With DFT-HSE06, we obtain for Cu4ZrSe4 [I-42m, tetragonal] a calculated Eg^dir of 2.55 eV, a calculated band gap including spin-orbit coupling of 2.47 eV, a mass density of 5.70 g cm⁻³ and a signed distance to the hull of all other phases (positive above) of 8 meV atom⁻¹.
With DFT-HSE06, we obtain for SrTi2O5 [C2] a calculated Eg^dir of 4.18 eV and a calculated band gap including spin-orbit coupling of 3.55 eV.
As measured, SbSI (Pnma) has a smallest direct gap of 1.88 eV (paraelectric, along c, 298 K, E parallel to c, absorption edge). Calculations on paraelectric SbSI with DFT-HSE06 yield a calculated Eg^dir of 2.42 eV.
Calculations on Pb5TeO8 [P2_1/c, monoclinic] with DFT-HSE06 yield a calculated Eg^dir of 3.39 eV, a calculated band gap including spin-orbit coupling of 3.10 eV, a mass density of 8.63 g cm⁻³ and a signed distance to the hull of all other phases (positive above) of -19 meV atom⁻¹.
Calculations on Cu2CdSnTe3S [Cm, monoclinic] with DFT-HSE06 yield a calculated Eg^dir of 0.73 eV.
With DFT-HSE06, we obtain for CsVN2 [Fd-3m] a calculated Eg^dir of 1.28 eV.
Measurements on InI2 (Pnna) find a density of 4.71 g/cm³ (298 K). With DFT-HSE06, we obtain for InI2 [Pnna, orthorhombic] a calculated Eg^dir of 2.83 eV, a mass density of 4.33 g cm⁻³ and a signed distance to the hull of all other phases (positive above) of 7 meV atom⁻¹.
With DFT-HSE06, we obtain for CaRuO4 [P2/c, monoclinic] a calculated Eg^dir of 1.90 eV and a calculated band gap including spin-orbit coupling of 1.90 eV.
Calculations on Li2PtO2 [Immm, orthorhombic] with DFT-HSE06 yield a calculated Eg^dir of 3.80 eV, a calculated band gap including spin-orbit coupling of 3.51 eV, a mass density of 7.69 g cm⁻³ and a signed distance to the hull of all other phases (positive above) of -16 meV atom⁻¹.
Calculations on Sr4SeS3 [C2/m] with DFT-HSE06 yield a calculated Eg^dir of 3.67 eV.
With r2SCANh, we obtain for LaZrSbO6 [P312, trigonal] a calculated Eg^dir of 4.93 eV, a calculated band gap including spin-orbit coupling of 4.93 eV, a mass density of 5.72 g cm⁻³ and a signed distance to the hull of all other phases (positive above) of 50 meV atom⁻¹.
With DFT-HSE06, we obtain for Y2O2Te [C2/c, monoclinic] a calculated Eg^dir of 2.76 eV, a mass density of 5.80 g cm⁻³ and a signed distance to the hull of all other phases (positive above) of -105 meV atom⁻¹.